{"compound": "Sr₂Mn₂O₅", "space_group": "Pbam", "method": "r2SCAN+U", "density [g/cm³]": 5.35, "energy above competing phases [meV/atom]": -20}
{"compound": "La3Ni4Si4", "space_group": "Immm", "method": "r²SCAN", "density [g/cm³]": 6.24, "energy above competing phases [meV/atom]": 12, "cohesive energy [eV/atom]": 5.22, "states at Fermi level [per eV per atom]": 0.79}
{"compound": "Y₃ZnIn₂", "space_group": "P3̄m1", "method": "r²SCAN", "density [g/cm³]": 6.15, "energy above competing phases [meV/atom]": 39, "cohesive energy [eV/atom]": 3.64, "states at Fermi level [per eV per atom]": 0.60}
{"compound": "Nb6PdPt", "space_group": "Pm-3", "method": "r²SCAN", "density [g/cm³]": 10.30, "energy above competing phases [meV/atom]": 24, "cohesive energy [eV/atom]": 6.36, "states at Fermi level [per eV per atom]": 1.06}
{"compound": "Ca₂TaMoO₆", "space_group": "P2₁/m", "method": "r2SCAN+U", "density [g/cm³]": 6.14, "energy above competing phases [meV/atom]": -13}
{"compound": "Fe₃NiSi", "space_group": "P2₁3", "method": "r²SCAN", "density [g/cm³]": 7.31, "energy above competing phases [meV/atom]": 4, "cohesive energy [eV/atom]": 4.92, "states at Fermi level [per eV per atom]": 0.71}
{"compound": "CuGeSiP₃", "space_group": "Cc", "method": "r²SCAN", "density [g/cm³]": 3.86, "energy above competing phases [meV/atom]": 0, "cohesive energy [eV/atom]": 3.97}
{"compound": "TaBO4", "space_group": "I41/amd", "experimental value": "density = 7.86 g/cm³ (behierite)", "method": "r²SCAN", "density [g/cm³]": 8.00, "energy above competing phases [meV/atom]": -68, "cohesive energy [eV/atom]": 7.18}
{"compound": "Nb₂Ni₃Ge", "space_group": "P6₃/mmc", "method": "revTPSS", "density [g/cm³]": 9.19, "states at Fermi level [per eV per atom]": 1.32}
{"compound": "TaCo₃", "space_group": "R3̄m", "experimental value": "TaCo3 (α, Cu3Au type, Pm-3m): density = 12.25 g/cm³ (X-ray density, metastable phase, X-ray diffraction)", "method": "PBEsol", "density [g/cm³]": 12.86, "energy above competing phases [meV/atom]": -82, "states at Fermi level [per eV per atom]": 0.83}
{"compound": "stannite Ag2CdGeSe4", "space_group": "I-42m", "method": "r2SCAN+rVV10", "density [g/cm³]": 5.72, "energy above competing phases [meV/atom]": 21, "cohesive energy [eV/atom]": 3.15}
{"compound": "CuBeGaSe₃", "space_group": "Cm", "method": "r²SCAN", "density [g/cm³]": 5.20, "energy above competing phases [meV/atom]": 27, "cohesive energy [eV/atom]": 3.69}
{"compound": "Mn5ZnGa4", "space_group": "P4/mmm", "method": "r²SCAN", "density [g/cm³]": 7.30, "energy above competing phases [meV/atom]": 11, "cohesive energy [eV/atom]": 3.10, "states at Fermi level [per eV per atom]": 0.47}
{"compound": "montroydite (mercury monoxide)", "experimental value": "density = 11.23 g/cm³ (montroydite, specific gravity), cohesive energy = 401.32 kJ/mol (enthalpy of atomisation at 298.15 K)", "method": "r²SCAN", "density [g/cm³]": 10.74, "energy above competing phases [meV/atom]": -389, "cohesive energy [eV/atom]": 2.05}
{"compound": "Ca₃PCl₃ perovskite", "method": "r²SCAN", "density [g/cm³]": 2.33, "energy above competing phases [meV/atom]": -26, "cohesive energy [eV/atom]": 4.25}
{"compound": "Li₂BaSiTe₄", "space_group": "I4̄2m", "method": "r²SCAN", "density [g/cm³]": 4.49, "energy above competing phases [meV/atom]": -25, "cohesive energy [eV/atom]": 3.43}